monoclinic Ga₂O₃, N incorporated on the O sublattice (NO), O site in a shell of 3 Ga, mean radius 1.87 Å, charge states +1 and 0 with net moments of 0 μB and 1 μB respectively; HSE; ΔQ (+1/0) 4.28 amu^½ Å; maximum displacement of any atom between the q = +1 and q = 0 geometries 0.59 Å
HfO2 (Pca21), vacancy of Hf, net spin 0 μB at charge -2 and 1 μB at charge -3, in a metastable form at charge -3; DD-r2SCAN (remark: one charge is never the lowest (negative U)); ΔQ (-2/-3) 5.76 amu^½ Å; maximum displacement of any atom between the q = -2 and q = -3 geometries 1.04 Å
wurtzite GaN (P6₃mc, hexagonal), Si incorporated on the N sublattice (SiN), total spin moment of 1 μB in the 0 charge state and 0 μB in the -1 charge state; DD-r2SCAN; ΔQ (0/-1) 1.49 amu^½ Å; maximum displacement of any atom between the q = 0 and q = -1 geometries 0.08 Å
diamond cubic Si (Fd3̄m, cubic), substitutional N (NSi), total spin moment of 1 μB in the 0 charge state and 0 μB in the -1 charge state; HSE; ΔQ (0/-1) 1.99 amu^½ Å; maximum displacement of any atom between the q = 0 and q = -1 geometries 0.27 Å
beta-Si3N4 (P63/m), Ir on Si's site, net spin 0 μB at charge +1 and 1 μB at charge 0; HISS; ΔQ (+1/0) 1.80 amu^½ Å; maximum displacement of any atom between the q = +1 and q = 0 geometries 0.13 Å
an O vacancy near the interface of amorphous HfO2 on amorphous InGaZn4O7, 5.1 Å into the amorphous InGaZn4O7 from interface 2, at a site bonded to 2 Ga + 2 Zn; HSE (remark: one site in one model; one charge is only metastable; the glass itself may hold the carrier; the defect moves or rebonds away from this site; a lower structure may be missing; this method missed its lab check; includes rebonding); ΔQ (+2/0) 17.4 amu^½ Å
4H-SiC, Os incorporated on the Si sublattice (OsSi), hexagonal Si site, spin moment 0 μB in charge state 0 and 1 μB in charge state -1; DD-r2SCAN; ΔQ (0/-1) 0.55 amu^½ Å; maximum displacement of any atom between the q = 0 and q = -1 geometries 0.05 Å
bixbyite In2O3 (Ia-3), Fe on In's site, on the In site with 6 O neighbours at a mean 2.18 Å, net spin 3 μB at charge +2 and 4 μB at charge +1, in a metastable form at charge +1; DD-r2SCAN; ΔQ (+2/+1) 2.26 amu^½ Å; maximum displacement of any atom between the q = +2 and q = +1 geometries 0.24 Å
alpha-quartz SiO2 (P3221), P on Si's site next to a vacancy of O, net spin 0 μB at charge +3 and 1 μB at charge +2, in a metastable form at charge +3; HSE (remark: the pair isn't bound at some charges; an unsure charge correction); ΔQ (+3/+2) 4.05 amu^½ Å; maximum displacement of any atom between the q = +3 and q = +2 geometries 0.56 Å
corundum (Al₂O₃), Ru interstitial defect (Ruᵢ), total spin moment of 0 μB in the +2 charge state and 1 μB in the +1 charge state; HSE; ΔQ (+2/+1) 1.62 amu^½ Å; maximum displacement of any atom between the q = +2 and q = +1 geometries 0.20 Å
wurtzite AlN (P63mc), Be on Al's site next to a vacancy of Al, net spin 1 μB at charge +1 and 0 μB at charge 0, in a metastable form at charge 0; HISS (remark: the same atoms are lower as another defect); ΔQ (+1/0) 1.27 amu^½ Å; maximum displacement of any atom between the q = +1 and q = 0 geometries 0.13 Å
HfSiO4 (I41/amd), vacancy of O, net spin 1 μB at charge -1 and 0 μB at charge -2; r²SCAN (remark: one charge is never the lowest (negative U); the spin is unsure; a lower electronic state was found); ΔQ (-1/-2) 3.33 amu^½ Å; maximum displacement of any atom between the q = -1 and q = -2 geometries 0.23 Å
H_i near the SiO₂/4H-SiC interface on the polar c-plane faces, 1.0 Å into the 4H-SiC from interface 1, the Si face, (0001), of 4H-SiC against SiO2, bonded to 1 C + 1 Si at charge +1, bonded to 3 Si at charge -1; HSE (remark: one site in one model; its depth differs with its charge; this method missed its lab check; includes rebonding); ΔQ (+1/-1) 4.6 amu^½ Å
wurtzite ZnO, oxygen divacancy (VO–VO), total spin moment of 1 μB in the +3 charge state and 0 μB in the +2 charge state; HISS (remark: one charge is never the lowest (negative U); the pair isn't bound at some charges); ΔQ (+3/+2) 6.07 amu^½ Å; maximum displacement of any atom between the q = +3 and q = +2 geometries 0.45 Å
interstitial H near the interface of amorphous SiO2 on amorphous InGaZnO4, 5.7 Å into the amorphous SiO2 from interface 1, bonded to 1 O at charge +1, bonded to 1 Si at charge -1; HSE (remark: one site in one model; a metastable level; includes a wider rearrangement of the stack; its depth differs with its charge; this method missed its lab check; includes rebonding); ΔQ (0/-1) 19.7 amu^½ Å
InGaZnO4 (P2/m), Mn on Ga's site, with its cations ordered, net spin 4 μB at charge 0 and 5 μB at charge -1; DD-r2SCAN; ΔQ (0/-1) 2.67 amu^½ Å; maximum displacement of any atom between the q = 0 and q = -1 geometries 0.25 Å